Simulation summary

[r2SCAN] MgC2 (space group P42/mnm, tetragonal): E_f = 0.31 eV/atom [experiment: formation enthalpy = 87.864 kJ/mol (298 K)]
[HSE06+D3] AgBTe2 (space group I-42d): E_f = 0.13 eV/atom
[r2SCAN] Al6TeO12 (space group R-3, rhombohedral): E_f = -2.82 eV/atom
[r2SCAN] YAg2Zn2V3O12 (space group I41/acd, tetragonal): E_f = -2.22 eV/atom
[r2SCAN] Cu4Te5Se (space group Pmmn, orthorhombic): E_f = -0.01 eV/atom
[r2SCAN+rVV10] SnAs2S2 (space group R-3m, rhombohedral): E_f = -0.31 eV/atom
[r2SCAN+rVV10] MgTi4S7 (space group P-3m1, trigonal): E_f = -1.53 eV/atom
[vdW-DF3-opt2] PdRe2O8 (space group C2221, orthorhombic): E_f = -1.42 eV/atom
[r2SCAN+rVV10] NaMoSbO4F2 (space group P-421m, tetragonal): E_f = -2.25 eV/atom
[r2SCAN] LiCuAl4 (space group I4/mmm, tetragonal): E_f = -0.12 eV/atom
[r2SCAN] Li4Pt (space group I4/m, tetragonal): E_f = -0.35 eV/atom
[r2SCAN] InGaAsP (space group I212121, orthorhombic): E_f = -0.42 eV/atom
[r2SCAN+rVV10] RhIrSe3 (space group R-3), no spin: E_f = -0.42 eV/atom
[r2SCAN] LiBiS2 (space group Pnma): E_f = -0.84 eV/atom
[r2SCAN0] Sr2Hf3O8 (space group C2/m, monoclinic): E_f = -3.66 eV/atom
[optB86b-vdW] Y2GeTe7 (space group Cmmm, orthorhombic): E_f = -0.75 eV/atom